First-principles data

rearranged NH2- and NH-terminated amorphous Si3N4 surface at an adsorbed HCl coverage of 1.7 nm⁻², surface area of 1.16 nm² per cell by r²SCAN+rVV10 (remark: a rebuilt layer, which a real surface needn't reach; from a provisional projection; one patch of a glass that a learned potential made) -> mean ICOHP of the intact back bonds to N before the modification (surface Si bonded to 1 Cl of the added atoms) -8.21 eV, mean ICOHP of the intact back bonds to N after the modification (surface Si bonded to 1 Cl of the added atoms) -8.34 eV